{"formula": "Bi24TaAs7S48", "sg": "P1", "xc": "r2SCAN+rVV10", "mass per unit volume [g/cm³]": 5.95, "energy relative to competing phases [meV atom⁻¹]": 55, "E_coh [eV/atom]": 3.35}
{"formula": "Mo17 N36 Ni1", "sg": "R3m", "xc": "r2SCANh", "heat of formation [eV/atom]": -0.29}
{"formula": "Ge2 N6 Sr5", "sg": "P2_12_12_1", "xc": "G₀W₀@r2SCAN (with r2SCAN's spin-orbit coupling added)", "calculated smallest direct gap from G0W0 with spin-orbit coupling [eV]": 2.98, "calculated difference between the direct and fundamental band gaps (G0W0+SOC) [eV]": 0.03}
{"formula": "Ga8 Lu1 O24 V7", "sg": "P-3m1", "xc": "r2SCAN+U", "mean atomic volume [Å^3/atom]": 10.5}
{"formula": "Cd1 Ge2 Sb4 Zn1", "sg": "I-4", "xc": "the study of doping limits (r2SCAN+rVV10, against HSE06's band edges)", "n-type Fermi-level pinning position below the conduction band edge [eV]": -0.05, "lowest Fermi level attainable by p-type doping, referenced to the VBM [eV]": -0.33, "lower of the n-type and p-type doping limits [eV]": -0.33}
{"formula": "Ba1 S4 Sc2", "sg": "Pnma", "case": "(101) surface plane", "xc": "r2SCAN", "surface energy γ [J/m2]": 0.75}
{"formula": "β-SrAl2O4", "sg": "P6_3", "xc": "r2SCAN", "total magnetic moment per atom [μ_B/atom]": 0.00}
{"formula": "Zr2Pd3Cd", "sg": "P4mm", "case": "(111) surface", "xc": "r2SCAN", "surface energy γ [J/m2]": 1.58}
{"formula": "Bi5 Pt2", "sg": "C2/c", "xc": "r2SCAN+rVV10", "heat of formation [eV/atom]": -0.18}
{"formula": "Cs1 Dy5 S8", "sg": "C2/m", "case": "Te interstitial defect (Te_i)", "xc": "the study of a defect in DD-RSH-CAM (with r2SCAN+rVV10's lattice and size correction)", "remark": "4f levels left out", "DD-RSH-CAM donor ionization energy [eV]": 1.89, "defect acceptor level above the VBM (DD-RSH-CAM) [eV]": 3.18, "deepest defect level from the nearest band edge (DD-RSH-CAM) [eV]": 1.75}
{"formula": "zinc-blende MgSe", "sg": "F-43m", "case": "temperature: 300, carriers: electrons, doping: 19", "xc": "r2SCAN", "AMSET electron mobility along the second-best axis at 300 K [cm²/(V s)]": 198, "relative contribution of polar optical phonons to electron scattering in the pure crystal at 300 K [%]": 90, "1/τ_POP (electrons, pure crystal, 300 K) [per ps]": 36.0, "μe (n = 10¹⁹ cm⁻³, 300 K, AMSET) [cm²/(V s)]": 159, "electrical conductivity σ calculated with AMSET for 10¹⁹ cm⁻³ electron doping at 300 K [S/cm]": 255, "maximum n-type power factor along the best axis at 300 K (AMSET) [μW/(cm K²)]": 4.3}
{"formula": "Ba3 O9 Ti4", "sg": "C2", "xc": "r2SCAN+U", "total magnetic moment per atom [μ_B/atom]": 0.00}